Simulation summary

r2SCAN+rVV10 predicts that Ag3InBi2 [Cmcm] has an energy of formation of 0.07 eV per atom.

r2SCAN meta-GGA predicts that Zr3AlC2 MAX phase has an energy of formation of -0.85 eV per atom.

HSE06 hybrid DFT gives TmAgTe2 [P3m1] (remark: 4f levels left out) a calculated least direct gap of 2.54 eV.

HSE06 hybrid DFT predicts that Mg2AlSbN4 [Pmn2_1] has a calculated band gap of 3.15 eV.